DFT results

When BiHfSr2O6 (#14) is calculated with DFT (PBEsol) (remark: doubtful: a missing or small moment may come from starting with too little spin, or none), the D(E) averaged from about 0.4 eV below to about 0.4 eV above E<sub>F</sub> is 0.215 states/eV per atom.
When Hf replacing Ca (14-fold site) in Ca<sub>3</sub>Pd<sub>2</sub> (R-3) (1 in 18) is calculated with DFT (r2SCAN), the D(E) averaged from about 0.4 eV below to about 0.4 eV above E<sub>F</sub> is 0.429 states/eV per atom.
We ran rev-vdW-DF2 on a neutral Ba vacancy in Ba<sub>2</sub>TiTaO<sub>6</sub> (Fm-3m) (40-atom cell) and found that its D(E) averaged from about 0.4 eV below to about 0.4 eV above E<sub>F</sub> is 0.192 states/eV per atom.
When Au substituting for Rh (site 2 of 2) in NbRh (P2/m) (1 in 12) is calculated with mBEEF, the D(E) averaged from about 0.4 eV below to about 0.4 eV above E<sub>F</sub> is 0.873 states/eV per atom.
We ran LDA (VWN) on Fe replacing Al in RhGa<sub>4</sub>Al (I4/mcm) (25% Fe) and found that its D(E) averaged from about 0.4 eV below to about 0.4 eV above E<sub>F</sub> is 0.434 states/eV per atom, its spin polarisation in the vicinity of the Fermi level is -10.20 %, its total magnetization of the cell is 2.281 μ_B and its largest local magnetic moment (spin contribution) is 2.352 μ_B.
When LaZrNbN<sub>3</sub> (P2<sub>1</sub>/m) is calculated with DFT (r2SCAN), the D(E) averaged from about 0.4 eV below to about 0.4 eV above E<sub>F</sub> is 0.321 states/eV per atom.
We ran r²SCAN+SOC on Cs substituting for Ra in Ra2SrPtO6 (Fm-3m) (1 in 8) and found that its D(E) averaged from about 0.4 eV below to about 0.4 eV above E<sub>F</sub> is 0.609 states/eV per atom.
We ran DFT (r2SCAN) on a neutral interstitial O atom in Sc<sub>4</sub>As<sub>3</sub>Se (Pm-3m) (32-atom cell) and found that its D(E) averaged from about 0.4 eV below to about 0.4 eV above E<sub>F</sub> is 0.194 states/eV per atom.
When Nb replacing Ti (8-fold site) in Ti<sub>5</sub>CuSb<sub>3</sub> (P6<sub>3</sub>/mcm) (1 in 20) is calculated with hybrid DFT (HSE06), the D(E) averaged from about 0.4 eV below to about 0.4 eV above E<sub>F</sub> is 0.453 states/eV per atom.
When Ge replacing Co in A15 V<sub>3</sub>Co (1 in 8) is calculated with optB86b-vdW, the D(E) averaged from about 0.4 eV below to about 0.4 eV above E<sub>F</sub> is 1.098 states/eV per atom.
We ran DFT (LDA) on a neutral Zn vacancy in Hf<sub>3</sub>AuCu<sub>2</sub>Zn<sub>3</sub> (P31m) (27-atom cell) and found that its D(E) averaged from about 0.4 eV below to about 0.4 eV above E<sub>F</sub> is 0.696 states/eV per atom.
We ran WC on a sheet of InSbTe<sub>2</sub> (remark: doubtful) and found that its D(E) averaged from about 0.4 eV below to about 0.4 eV above E<sub>F</sub> is 0.305 states/eV per atom.
When Ca replacing Cu (site 2 of 3) in Cu<sub>2</sub>C<sub>3</sub>S<sub>3</sub> (P-1) (1 in 8) is calculated with DFT (PBEsol), the D(E) averaged from about 0.4 eV below to about 0.4 eV above E<sub>F</sub> is 0.252 states/eV per atom.
When O replacing N (next to 2 Nb and 4 W) in NbW<sub>2</sub>CN<sub>2</sub> (Amm2) (25% O) is calculated with WC, the D(E) averaged from about 0.4 eV below to about 0.4 eV above E<sub>F</sub> is 0.398 states/eV per atom.
When spinel Mg<sub>2</sub>VO<sub>4</sub> is calculated with PBEsol+U, the D(E) averaged from about 0.4 eV below to about 0.4 eV above E<sub>F</sub> is 0.341 states/eV per atom, the spin polarisation in the vicinity of the Fermi level is 100 % and the largest local magnetic moment (spin contribution) is 1.167 μ_B.
When a neutral interstitial H atom in MoSn<sub>2</sub> (I4/mcm) (24-atom cell) is calculated with DFT (r2SCAN), the D(E) averaged from about 0.4 eV below to about 0.4 eV above E<sub>F</sub> is 0.407 states/eV per atom.
When Zn replacing Al in Ti<sub>8</sub>Al<sub>2</sub>CN<sub>5</sub> (P-3m1) (25% Zn) is calculated with hybrid DFT (HSE06), the D(E) averaged from about 0.4 eV below to about 0.4 eV above E<sub>F</sub> is 0.278 states/eV per atom.
We ran DFT (PBEsol) on Al replacing Ga (11-fold site) in CaPd<sub>4</sub>Ga<sub>6</sub> (P-6m2) (8.33% Al) and found that its D(E) averaged from about 0.4 eV below to about 0.4 eV above E<sub>F</sub> is 0.348 states/eV per atom.
When Ti<sub>5</sub>Ge<sub>3</sub>N (P6<sub>3</sub>/mcm) is calculated with hybrid DFT (HSE06), the D(E) averaged from about 0.4 eV below to about 0.4 eV above E<sub>F</sub> is 0.408 states/eV per atom.
When S replacing P in BaPt<sub>2</sub>P (I4<sub>1</sub>/amd) (1 in 8) is calculated with DFT (r2SCAN), the D(E) averaged from about 0.4 eV below to about 0.4 eV above E<sub>F</sub> is 0.279 states/eV per atom.
When LaZn<sub>3</sub>Si (Fmm2) is calculated with r²SCAN+SOC, the D(E) averaged from about 0.4 eV below to about 0.4 eV above E<sub>F</sub> is 0.265 states/eV per atom.
When a neutral Ge vacancy (site 5 of 6) in SnGe<sub>6</sub> (R-3m) (42-atom cell) is calculated with DFT (LDA), the D(E) averaged from about 0.4 eV below to about 0.4 eV above E<sub>F</sub> is 0.177 states/eV per atom.
When Pt<sub>2</sub>SnSi<sub>2</sub> (P6<sub>3</sub>/mmc) is calculated with r²SCAN+SOC, the D(E) averaged from about 0.4 eV below to about 0.4 eV above E<sub>F</sub> is 0.276 states/eV per atom.
We ran r²SCAN+SOC on Hf substituting for Sc (11-fold site) in Sc6RuP2 (P31m) (1 in 18) and found that its D(E) averaged from about 0.4 eV below to about 0.4 eV above E<sub>F</sub> is 0.858 states/eV per atom.
When a neutral Pt vacancy (site 5 of 5) in RuPt<sub>14</sub>Pd (P4/mmm) (32-atom cell) is calculated with SOGGA, the D(E) averaged from about 0.4 eV below to about 0.4 eV above E<sub>F</sub> is 1.452 states/eV per atom.
We ran DFT (PBEsol) on FeCo<sub>3</sub>Al<sub>4</sub> (P4/mmm) and found that its D(E) averaged from about 0.4 eV below to about 0.4 eV above E<sub>F</sub> is 0.598 states/eV per atom, its spin polarisation in the vicinity of the Fermi level is -20.18 % and its largest local magnetic moment (spin contribution) is 0.429 μ_B.
We ran DFT (r2SCAN) on Co substituting for Fe in ScFe4Ga (F-43m) (1 in 16) and found that its D(E) averaged from about 0.4 eV below to about 0.4 eV above E<sub>F</sub> is 0.769 states/eV per atom, its spin polarisation in the vicinity of the Fermi level is -35.48 %, its total magnetization of the cell is 34.55 μ_B and its largest local magnetic moment (spin contribution) is 2.575 μ_B.
We ran DFT (r2SCAN) on a neutral Ta vacancy in TaSn2 (I4/mcm) (24-atom cell) and found that its D(E) averaged from about 0.4 eV below to about 0.4 eV above E<sub>F</sub> is 0.566 states/eV per atom.
When Hf2TaSe4Te2 (P3m1) is calculated with r²SCAN+D3(BJ), the D(E) averaged from about 0.4 eV below to about 0.4 eV above E<sub>F</sub> is 0.309 states/eV per atom.
We ran DFT (PBEsol) on Hf2IrSi2 (C2/m) and found that its D(E) averaged from about 0.4 eV below to about 0.4 eV above E<sub>F</sub> is 0.357 states/eV per atom.
When a neutral Tl vacancy in NiTl<sub>2</sub>PbO<sub>6</sub> (C2) (30-atom cell) is calculated with hybrid DFT (HSE06), the D(E) averaged from about 0.4 eV below to about 0.4 eV above E<sub>F</sub> is 0.004 states/eV per atom, the total magnetization of the cell is 3 μ_B and the largest local magnetic moment (spin contribution) is 0.946 μ_B.
When a neutral Ni vacancy in ZrNi<sub>4</sub>P<sub>2</sub> (P4<sub>2</sub>/mnm) (28-atom cell) is calculated with r²SCAN+rVV10, the D(E) averaged from about 0.4 eV below to about 0.4 eV above E<sub>F</sub> is 0.682 states/eV per atom.